DFT results

PrPtAl (space group P-62m, no. 189) by r2SCAN (remark: 4f moments left out) → magnetic moment 0.00 μB/atom
K2SiP2 (space group Ibam, no. 72) by HSE06 → magnetic moment 0.00 μB/atom
Mg3In2Se6 (space group C2/m) by r2SCAN → magnetic moment 0.00 μB/atom
MnRhAl2 (space group P4/mmm, no. 123) by r2SCAN → magnetic moment 0.65 μB/atom
HfTi3 (space group P6_3/mmc, no. 194) by r2SCAN → magnetic moment 0.00 μB/atom
Ag2CuPTe4 (space group Pmn2_1, no. 31) by HSEsol → magnetic moment 0.00 μB/atom
MgGa5O8 (space group F-43m, no. 216) by r2SCAN → magnetic moment 0.00 μB/atom
AlPSe2S2 (space group C2) by r2SCAN+rVV10 → magnetic moment 0.00 μB/atom
cesium cadmium triiodide (space group P6_3/mmc, no. 194) by r2SCAN+rVV10 → magnetic moment 0.00 μB/atom
BiMoO4 (space group Pna2_1, no. 33) by HSE06 → magnetic moment 0.17 μB/atom
TaGa (space group Cmcm, no. 63) by r2SCAN → magnetic moment 0.00 μB/atom
Ti2TaAlC2 (space group P6_3/mmc, no. 194) by r2SCAN → magnetic moment 0.00 μB/atom
silicon monoselenide (space group Cmcm, no. 63) by r2SCAN+D4 → magnetic moment 0.00 μB/atom
TiSi2O6 (space group P4_2/mnm, no. 136) by r2SCAN → magnetic moment 0.00 μB/atom
Cu4GeS4 (space group P21/c) by r2SCAN → magnetic moment 0.00 μB/atom
ZrMoO5 (space group Pnma) by r2SCANh → magnetic moment 0.00 μB/atom